Simulation summary

r²SCAN gives Y3Ni4 (space group Cmcm) a mean atoms-in-molecules (AIM) basin volume for Y of 16.3 Å3 and a mean atoms-in-molecules (AIM) basin volume for Ni of 19.5 Å3. r2SCAN+rVV10 predicts that C20H11F2NO2 (space group #2) has an electron density-of-states effective mass of 12 m₀, an effective density of states at the conduction band edge at 300 K of 1e+21 cm^-3, a CB1–CB2 separation of 0.09 eV, a mh of 9.2 m₀, a density-of-states mass md* for holes of 6.7 m₀ and an effective valence band density of states (300 K) of 4.4e+20 cm^-3. r²SCAN predicts that Zr2Ti3Ir (space group #194) has a color coordinate L* of 79, an a* value of 5, a CIELAB b* (+ yellow, − blue) of 6 and a CIELAB chroma C* of 8. r²SCAN predicts that SrIrCuGa (space group #160) has a N(EF) of 0.47 per eV per atom. r2SCAN+rVV10 predicts that Na2Ag3Cl8 (space group #12) has a number of 4d electrons per silver atom in filled states of 9.5, an occupied Ag 4d band center relative to the Fermi level of -3.51 eV, a number of 3p electrons per chlorine atom in filled states of 5.5 and an occupied Cl 3p band center relative to the Fermi level of -2.59 eV. r²SCAN gives Pd2SnTe (space group #14) a Pd–Te nearest-neighbor distance of 2.65 Å and a Pd–Sn nearest-neighbor distance of 2.70 Å. r²SCAN gives Au5Sb (space group #12) an optical absorption per unit volume of a small spherical particle in water between 400 and 700 nm of 17 μm²/μm³ and an optical absorption per unit volume of a small spherical particle in water between 700 and 1350 nm of 3.6 μm²/μm³. r²SCAN predicts that Sc10Si3Sb3 (space group #189) has a N(EF) of 0.67 per eV per atom. r²SCAN predicts that SrRh3BAs (space group Cmcm) has an unscreened plasma energy of the conduction electrons of 2.45 eV, an unscreened plasma energy (minimum over polarisation directions) of 2.28 eV, a lowest plasmon energy of 14.26 eV, a solar absorptivity of the opaque material of 49 %, a T_lum (film thickness 10 nm) of 27 % and a spectral extent of optical hyperbolicity of 0.00 eV. r2SCAN shifted to the HSE06 gap predicts that PaGeO4Cl (space group #12) has a photon energy at which the direct absorption coefficient reaches 1 μm⁻¹ of 4.27 eV, a computed absorption onset relative to the band gap of 0.11 eV, a photon energy at which the direct absorption coefficient reaches 10 μm⁻¹ of 4.51 eV, a direct absorption coefficient at 589 nm of 0.00 per μm and an ideal solar conversion efficiency of a 0.5 micron thick PV cell without phonon-assisted absorption of 0.0 %. HSE06 predicts that SrSbO2Cl (space group #63) has a computed band-gap energy of 4.21 eV. r²SCAN predicts that Ti3V3Ir2 (space group R32) has an average volume per atom of 14.5 Å3/atom.